Simulation summary

Task: estimate the WC result for wurtzite CdTe (space group P63mc) (at 1 GPa).
Answer: lowest optical phonon at the zone centre (negative if imaginary) 18.56 cm⁻¹

Task: estimate the PET-MAD-S 1.6 (machine-learned potential) result for cubic Zn3Zr (space group Pm-3m, cubic).
Answer: lowest optical phonon at the zone centre (negative if imaginary) 111.4 cm⁻¹

Task: estimate the DFT-PBEsol result for trigonal SiSe2 (space group P3121, trigonal) (+1% biaxial strain in the (0001) plane).
Answer: lowest optical phonon at the zone centre (negative if imaginary) 27.85 cm⁻¹

Task: estimate the DFT-PBEsol result for KH2PO3S (space group Cm) (+1% biaxial strain in the (100) plane).
Answer: lowest optical phonon at the zone centre (negative if imaginary) 79.21 cm⁻¹, mean electronic relative permittivity 2.778 and long-wavelength refractive index (mean over directions) 1.667

Task: estimate the rev-vdW-DF2 result for CdSnN2 (space group R3m).
Answer: lowest optical phonon at the zone centre (negative if imaginary) 66.72 cm⁻¹

Q: What does SevenNet-l3i5 (machine-learned potential) give for trigonal Pt7Ge2Si2 (space group P3m1, trigonal)?
A: The lowest optical phonon at the zone centre (negative if imaginary) is -48.65 cm⁻¹.

Q: What does DFT-r2SCAN give for AlB2-type TiB2 (space group P6/mmm) (+3.38% shear strain between [0001] and [1-100])?
A: The lowest optical phonon at the zone centre (negative if imaginary) is 486.4 cm⁻¹.

Q: What does DFT-PBEsol give for O3-type NaCrS2 (space group R-3m)?
A: The lowest optical phonon at the zone centre (negative if imaginary) is 142.5 cm⁻¹.

Task: estimate the DFT-PBE result for rutile SnO2 (space group P42/mnm, tetragonal) (+3% biaxial strain in the (001) plane).
Answer: lowest optical phonon at the zone centre (negative if imaginary) 89.92 cm⁻¹

Q: What does MACE-MPA-0 (machine-learned potential) give for hexagonal FeAs (space group P63/mmc, hexagonal) (remark: not the ground state)?
A: The lowest optical phonon at the zone centre (negative if imaginary) is 92.30 cm⁻¹.

Task: estimate the PBE+D3 result for cubic antiperovskite Ca3NBi.
Answer: lowest optical phonon at the zone centre (negative if imaginary) 95.74 cm⁻¹

Q: What does PET-MAD-S 1.6 (machine-learned potential) give for rhombohedral In2CS (space group R3m, rhombohedral)?
A: The lowest optical phonon at the zone centre (negative if imaginary) is 70.21 cm⁻¹.